DFT results

Compound & Space group & System & Theory & Remark & Result \\
\hline
trigonal AgInPCl & P3m1 & +4.5% biaxial strain in (10-10), no Poisson relaxation & PBE & - & frequency of the lowest Γ-point optical mode (negative values denote imaginary frequencies) 33.72 1/cm \\
Sc2GaN3 & P4/mmm & - & PBEsol & - & cell volume per atom 10.7 A^3/atom \\
tetragonal Ti$_{3}$Nb$_{2}$Al$_{11}$ & P4mm & - & PET-MAD-S 1.6 (machine-learned potential) & - & Hill shear modulus 68.37 GPa; Hill-averaged Young's modulus 169.5 GPa; C$_{11}$ 166.0 GPa; C$_{12}$ 90.95 GPa; C$_{13}$ 70.14 GPa; C$_{33}$ 181.5 GPa \\
orthorhombic ordered In$_{0.5}$Al$_{0.5}$ & Cmmm & - & rev-vdW-DF2 & doubtful: it includes the strain energy of another functional's geometry & heat of formation 0.21 eV per atom \\